DFT results

We ran r2SCAN+U+rVV10 on CeCl8Na2V (P2/m, #10) and found that its closest V–Cl contact distance is 2.35 Å, its closest Ce–Cl contact distance is 2.68 Å and its closest Na–Cl contact distance is 2.72 Å. When LaMgSc2 (P4mm, #99) is calculated with r2SCAN, the unscreened plasma frequency is 2.89 eV, the √⟨v_F²⟩ is 3.31 ×10⁵ m/s, the resistivity–mean free path product (ρλ) is 20.8 ×10⁻¹⁶ Ω m², the lowest free-carrier plasma energy is 1.63 eV, the largest intraband plasma frequency is 3.35 eV and the product of bulk resistivity and mean free path (ρ_0λ) along the optimal axis is 15.8 ×10⁻¹⁶ Ω m². We ran r2SCAN on V5W4Fe (P4/mmm) and found that its real part of the dielectric function at 633 nm is -2.2 and its imaginary dielectric function ε_2(633 nm) is 26. When ScZr2N2 (Immm) is calculated with r2SCAN, the λ at the reflectance dip is 600 nm and the reflectivity at the dip wavelength is 38 %. When Fe2IrO9Sr3 (C2/m, #12) is calculated with HSE06, the maximum absolute local magnetic moment on Fe (atomic-sphere integration) is 3.95 μB, the maximum absolute local magnetic moment on Ir (atomic-sphere integration) is 1.22 μB and the maximum absolute local magnetic moment on O (atomic-sphere integration) is 0.23 μB. We ran r2SCAN on BNdPt2 (P6222, #180) and found that its E_form is -1.03 eV/atom. When Ag3GaY2 (Pmm2, #25) is calculated with r2SCAN, the E_form is -0.40 eV/atom. We ran r2SCAN on LaNiGe3 (Cmmm) and found that its absorptive part of the interband relative permittivity at 0.5 eV is 36, its absorptive part of the interband relative permittivity at 0.75 eV is 32, its absorptive part of the interband relative permittivity at 1 eV is 30, its absorptive part of the interband relative permittivity at 1.25 eV is 28, its absorptive part of the interband relative permittivity at 1.5 eV is 25 and its absorptive part of the interband relative permittivity at 2 eV is 20.